Simulation summary

K2SnO2 in P-1 by r2SCAN+rVV10 => average volume per atom 21 Å^3/atom
CdGa4As4Se (11-20) surface in R3m by r2SCAN+rVV10 => IP 5.3 eV
Ni7(PO4)6 in P-1 by r2SCAN+U (remark: the magnetic order is undecided) => net magnetization 0.3 μ_B/atom
AgZn2InTe4 in I-42m by r2SCAN with independent particles and HSE06's gap, where absorption reaches 1 per μm => photon energy at α = 1 × 10⁴ cm⁻¹ 1.73 eV
antiperovskite Sc3InC in Pm-3m by DFT (r2SCAN) => formation energy per atom -0.8 eV atom⁻¹
Ta2NiAs in P21/m by r2SCAN+rVV10 => modulus of elasticity in shear 104 GPa, E 272 GPa
LaIrO4 in P21/c by DFT (r2SCAN) (remark: the magnetic order is undecided) => net magnetization 0.0 μ_B/atom
Mn3Ni5 in Cmmm by DFT (r2SCAN) => bandwidth of hyperbolic dispersion 0.00 eV, C* 2, CIELAB L* 85, a* 0.00, CIE b* 2, minimum ħω_p over polarizations 3.46 eV